First-principles data

Cs$_{2}$AgBiCl$_{6}$ double perovskite was studied in r²SCAN, where its formation enthalpy equals -1.6 eV/atom.

Within HSE, tetragonal NdSc(PO$_{4}$)$_{2}$ (space group I$\bar{4}$m2, no. 119) (remark: 4f levels left out) is found to have a calculated band gap of 5.9 eV.

CsGaO2 (space group Fd-3m) was studied in HSE, where its calculated band gap equals 4.8 eV.

Within r²SCAN, Mg2ZrO4 (space group C2/m) is found to have a compression modulus of 140 GPa.